{"formula": "TiN(111), with a full layer of NH in the places of the next N", "case": "reaction N-H* + AlMe2(OiPr) → N-AlMe(OiPr)* + CH4 (first ligand exchange), 0.93 nm² cell", "xc": "r²SCAN+rVV10", "H-C distance at the transition state (a bond that the reaction forms) [Å]": 1.51, "Al-N distance at the transition state (a bond that the reaction forms) [Å]": 1.90, "N-H distance at the transition state (a bond that the reaction breaks) [Å]": 1.31, "Al-C distance at the transition state (a bond that the reaction breaks) [Å]": 2.15, "lower bound on the transition state's imaginary frequency [cm-1]": 1369}